GGA-PBEsol run on Lu2BC2 [I4/mmm, tetragonal], (211) slab finished: E_vac − EF = 2.81 eV
DD-r2SCANH with spin-orbit coupling run on Y2Pd2O7 [Fd-3m, cubic] finished: calculated energy gap = 2.48 eV
r²SCAN run on Cu2MgZrO4 [P2/m, monoclinic] finished: magnetization M = 0.00 Bohr magnetons per atom
r²SCAN run on BiAuO2 [Pnma, orthorhombic] finished: volume = 16.9 A^3/atom
GGA-PBEsol run on CuPdTe2 [P-3m1, trigonal], (02-21) slab finished: E_vac − EF = 4.82 eV
r²SCAN run on copper indium disulfide (CuInS2) [Pmc21, orthorhombic] finished: magnetization M = 0.00 Bohr magnetons per atom
r²SCAN run on CaHf2N3 [C2/m], (131) surface finished: E_vac − EF = 1.68 eV
HSE run on LiVS2 [P63/mmc], temperature: 300 (remark: without scattering by spins) finished: lattice contribution to the thermal conductivity at 300 K, maximum over all directions (Boltzmann transport, HSE06) = 12.24 W/(m K), HSE06-BTE average κ_lat at 300 K with no isotope scattering = 9.13 W/(m K), κph(300 K) along a from HSE06 Boltzmann transport calculations = 12.24 W/(m K), b-axis lattice thermal conductivity at 300 K (HSE06, phonon BTE) = 12.24 W/(m K), c-axis lattice thermal conductivity at 300 K from the Boltzmann transport equation with HSE06 = 2.56 W/(m K)
GGA-PBEsol run on NaSnS2 [Fd-3m, cubic] finished: magnetization M = 0.00 Bohr magnetons per atom
r²SCAN run on TiNiPd2 [P4/mmm], (212) surface, no spin finished: surface energy = 2.08 J m-2
r2SCAN+rVV10 run on β-mercury diiodate finished: shear modulus = 17 GPa, tensile modulus = 45 GPa
r2SCAN's bands fitted to HSE06's (with spin-orbit coupling) run on BaPTe3 [P21/c, monoclinic], temperature: 900, bands: hse06, carriers: holes, doping: 19 finished: band-gap energy of the bands employed, from HSE06 with spin-orbit coupling (SOC) = 1.77 eV